crystal	system	method	remark	result
H-covered Si(110)	reaction SiHCl3(g) + H* → SiHCl2* + HCl(g) (exchange with a surface group; the two bonds swap partners) at a surface Si atom, 1.25 nm² cell	rev-vdW-DF2//r²SCAN+rVV10	not checked against measurements	barrier height referenced to the adsorbed state 2.34 eV; transition-state energy relative to the separated reactants 2.07 eV; E$_{b}$,rev referenced to the adsorbed products 1.58 eV; max(E$_{j}$ − E$_{i}$) over all states i and later states j of the reaction path, including the desorbed state 2.34 eV
amorphous SiO$_{2}$ with a surface OH density of 4.1 nm⁻²	etch step (*O)SiF3 + NH3(g) → *OH + SiF3(NH2)(g) (NH3 breaking the last Si-O back bond; once the site has reacted with 2 HF), four-coordinate Si site, Si-F = 1.56/1.57/1.57 Å and Si-O = 1.60 Å in the initial state, 1.60 Å bond dissociates, 1.45 nm² periodic cell	HSE06-D3(BJ)//r²SCAN+rVV10 with a CCSD(T) cluster correction	r2SCAN+rVV10 missed its lab check on barriers; a higher saddle may lie on the way; one patch of a glass that a learned potential made; one site of one small amorphous model; the surface is metastable, as it has a lower form	E$_{act}$ (adsorbed reactants → TS) 1.78 eV; transition-state energy relative to the separated reactants 0.95 eV; reverse activation barrier with respect to the adsorbed final state 0.84 eV